Ca$_3$O$_7$Pd$_2$ (Cmc2$_1$, #36)
functional: r²SCAN
magnetic moment: 0.00 μB/atom

AgO$_2$Sr (C2/m, #12)
functional: r²SCAN
magnetic moment: 0.00 μB/atom

RaF2 (Fm-3m)
functional: r²SCAN
magnetic moment: 0.00 μB/atom

La3Ir2 (R-3)
functional: PBEsol
magnetic moment: 0.00 μB/atom

monoclinic potassium hexabromostannate
functional: r²SCAN
magnetic moment: 0.00 μB/atom

Rb4In2Te5 (P-1)
functional: r2SCAN+rVV10
magnetic moment: 0.00 μB/atom

Hf$_2$N$_4$Zr (Pnma, #62)
functional: r2SCAN+rVV10
magnetic moment: 0.00 μB/atom

Al$_2$B$_2$BaO$_7$ (R32, #155)
functional: r2SCAN+rVV10
magnetic moment: 0.00 μB/atom

As$_2$Cu$_3$K$_3$ (R$\bar{3}$m, #166)
functional: r2SCAN+rVV10
magnetic moment: 0.00 μB/atom

Ho$_5$Tl$_4$ (P6$_3$/mcm, #193)
functional: r²SCAN
remark: 4f moments left out; the magnetic order is undecided
magnetic moment: 0.05 μB/atom

CuSn$_2$ (Fm$\bar{3}$m, #225)
functional: r2SCAN+rVV10
magnetic moment: 0.00 μB/atom

As$_4$Se$_3$Te$_3$ (Cm, #8)
functional: optB86b-vdW
magnetic moment: 0.00 μB/atom